optB88-vdW run on zinc diphosphide (P6₃/mmc, no. 194), on the lattice of HgP2 finished: average DOS within approximately ±0.2 eV of the Fermi level = 0.022 states/eV per atom
r²SCAN+D3(BJ) run on H₂InBr₅ (P1, no. 1), on the lattice of H2GaBr5 (remark: without LO-TO splitting) finished: highest optical phonon frequency at Γ = 2389 cm⁻¹
GFN1-xTB (tight binding) run on Ga₄NAs₃ (Pmm2, no. 25) finished: minimum optical phonon frequency ω_min at the Γ point (imaginary modes negative) = 57.11 cm⁻¹
DFT (r2SCAN) run on La2Pd2Ge (Immm) (remark: doubtful) finished: polarization-averaged intraband plasma energy = 2.459 eV
PET-MAD-S 1.6 (machine-learned potential) run on CsHSe (Ama2) (remark: without LO-TO splitting) finished: highest optical phonon frequency at Γ = 2386 cm⁻¹
SevenNet-0 (machine-learned potential) run on La₃CuO₆ (P2/m, no. 10) finished: Voigt–Reuss–Hill shear modulus = 40.36 GPa, Hill-averaged Young's modulus = 107.7 GPa, Poisson's ratio (Voigt–Reuss–Hill average) = 0.334, longitudinal wave velocity of the polycrystalline aggregate = 5.047 km s⁻¹, aggregate shear-wave velocity V_S = 2.521 km s⁻¹, elastic-constant Debye temperature T_D = 340.9 K
MACE-MPA-0+D3(BJ) (machine-learned potential) run on CdHgZn2S4 (Cm), -1.5% uniaxial strain along [010] finished: energy relative to the unstrained structure = 0.959 meV per atom, longitudinal stress in uniaxial tension (+) or compression (−) = -0.923 GPa
DFT-PBEsol run on SrAuSi (Pmma, no. 51) finished: aggregate shear-wave velocity V_S = 1.959 km s⁻¹, elastic-constant Debye temperature T_D = 226.6 K
OFR2 run on Ni₂SnIn (P4/mmm, no. 123) finished: calculated band gap = 0.0 eV
MACE-MPA-0 (machine-learned potential) run on Ti₃RuZnCd (I4/mmm, no. 139) finished: cell volume per atom = 16 Å³/atom
DFT (LDA) run on Mg₆Se₅S (P6̄2m, no. 189) finished: hole eff. mass (directional harmonic avg.) = 0.419 m_0
DFT (r2SCAN) run on KTiO3 (C2/m) finished: minimum optical phonon frequency ω_min at the Γ point (imaginary modes negative) = -56.49 cm⁻¹, mean electronic dielectric constant ε_∞ = 4.690, n_avg (long-wavelength limit, mean over directions) = 2.166